With GGA-PBEsol, we obtain for antimony at the platinum position (6-fold site) in tetragonal Pt₃Se₄ [I4₁/amd] (on 1 of 12 sublattice sites) a substitution energy of 1.06 eV. With GGA-PBEsol, we obtain for rhombohedral Ir₂Ni₃ [R3̄m] an elastic constant C13 of 152.1 GPa, an elastic constant C33 of 466.2 GPa, an elastic constant C44 of 128.7 GPa, a largest spin moment on one atom of 0.222 μB, a Poisson's ratio (Hill average) of 0.286 and a longitudinal speed of sound in a polycrystal of 5.507 km/s. Calculations on the hexagonal Mg₃La₃AuIn₂ (101̄0) surface [P6̄2m] (6.6 Å thick) with HSE03 (remark: doubtful) yield a density of states within about 0.2 eV of the Fermi level of 1.040 states/eV per atom. Calculations on cubic Ti₃NbCo₈Al₄ [Pm3̄m] with PBEsol+DMFT yield a theoretical band gap of 0.00 eV. With HSE, we obtain for Sc2Ni2Zn [Immm] a theoretical band gap of 0.00 eV. Calculations on a two-dimensional (2D) nanosheet of tetragonal Ti₃Te₂ [I4/mmm] (3 monolayers) with r²SCAN+D3(BJ) (remark: doubtful) yield a cleavage energy of 0.67 J/m2. Calculations on Zr2NiGe2 [C2/m] with GGA-PBEsol yield a formation energy of -0.88 eV/atom. With DFT-LDA, we obtain for gallium at the tin position in tetragonal Cs₂SnCl₂At₂ [I4/mmm] (on 1 of 5 sublattice sites) a substitution energy of 0.20 eV. Calculations on the (001) surface of YRh4Ge2 [P42/mnm] (3.8 Å film) with PET-OMAD-S (machine-learned potential) yield a surface energy of 1.86 J/m2. Calculations on the tetragonal Gd₂AgZn (110) surface [P4/mmm] (7.6 Å thick) with GGA-PBEsol yield a density of states within about 0.2 eV of the Fermi level of 1.400 states/eV per atom, a spin polarisation near the Fermi level of -21.93 % and a largest spin moment on one atom of 7.104 μB. Calculations on a slab model of the (112̄0) surface of TbB₂ (ca. 8 Å thick) with GGA-PBEsol yield a lattice constant a of 3.816 Å, a lattice constant b of 5.573 Å, a mean distance to the nearest neighbour of 2.021 Å and a height between the outermost atoms of 6.748 Å. Calculations on iron at the nickel position (site 2 of 2) in monoclinic Ni₂CuAl₄ [C2/m] (Fe doping level: 25%) with GGA-PBEsol yield a lattice constant a of 4.111 Å, a lattice constant b of 4.112 Å, a lattice constant c of 21.48 Å, a mean distance from the doped site to its 8 nearest neighbours of 2.439 Å and a change in volume per atom of -0.568 %. Calculations on the (100) surface of H2InPO5 [P-1] (10.4 Å film) with HSE yield an electron affinity of 4.28 eV. Calculations on MgCr5Te6Se2 [R3m] with HSE yield a largest spin moment on one atom of 3.916 μB. Calculations on the (110) surface of Fe4Ir [I4/m] (9.1 Å film) with r²SCAN yield a work function of 3.82 eV. Calculations on trigonal HfPtSe₂Te₂ [P3̄m1] with r²SCAN yield a density of states within about 0.4 eV of the Fermi level of 0.165 states/eV per atom.